Crystal; Symmetry; Theory; Remark; Energy per atom referenced to the I4mm atomic arrangement [meV atom⁻¹]
ordered KCaAs₀.₂₅P₀.₇₅; P1̄; BEEF-vdW; doubtful: it includes the strain energy of another functional's geometry; -0.157
As1 Co2 Mg1 P1; Cm; TM; doubtful: it includes the strain energy of another functional's geometry; -0.303
Co1 Mo1 Nb1; P1; vdW-DF3-opt1; doubtful: it includes the strain energy of another functional's geometry; 59.01
Ag1 Au1 Ta3; Cm; TM; doubtful: it includes the strain energy of another functional's geometry; -0.890